First-principles data

CaZr2Pt2 (I4/mmm) by DFT-HSE06 (remark: without LO-TO splitting) => maximum zone-center phonon frequency (no LO-TO splitting) 233 cm-1
cubic RuV₂Ti (#216) by PET-MAD-S 1.6 (machine-learned potential) (remark: without LO-TO splitting) => maximum zone-center phonon frequency (no LO-TO splitting) 274 cm-1
orthorhombic TiCdAg₂Se₂Te₂ (#42) by DFT-PBEsol (remark: without LO-TO splitting) => maximum zone-center phonon frequency (no LO-TO splitting) 317 cm-1
ZrTiSi2 (P21/m) by SevenNet-l3i5 (machine-learned potential) (remark: without LO-TO splitting) => maximum zone-center phonon frequency (no LO-TO splitting) 411 cm-1
monoclinic SnAu₂Cd (#6) by DFT-PBEsol (remark: without LO-TO splitting) => maximum zone-center phonon frequency (no LO-TO splitting) 145 cm-1
orthorhombic PtHfSi (#62) by PET-OMAD-S (machine-learned potential) (remark: without LO-TO splitting) => maximum zone-center phonon frequency (no LO-TO splitting) 381 cm-1
orthorhombic Pb₂BaF₆ (#71) by DFT-r2SCAN (remark: without LO-TO splitting) => maximum zone-center phonon frequency (no LO-TO splitting) 315 cm-1
Cu2In (Cmcm), at 2 GPa by DFT-r2SCAN (remark: without LO-TO splitting) => maximum zone-center phonon frequency (no LO-TO splitting) 220 cm-1
tetragonal CuAu₃ (#139), +1.2% biaxial strain in the (100) plane by EAM (force field) (remark: without LO-TO splitting) => maximum zone-center phonon frequency (no LO-TO splitting) 169 cm-1
monoclinic Ga₂InBSb₄ (#6), +3% biaxial strain in the (001) plane by DFT-PBEsol (remark: without LO-TO splitting) => maximum zone-center phonon frequency (no LO-TO splitting) 478 cm-1
rhombohedral Ta₂VN₃ (#155) by DFT-HSE06 (remark: without LO-TO splitting) => maximum zone-center phonon frequency (no LO-TO splitting) 655 cm-1
cubic CdCu₄Sc (#216) by DFT-r2SCAN (remark: without LO-TO splitting) => maximum zone-center phonon frequency (no LO-TO splitting) 304 cm-1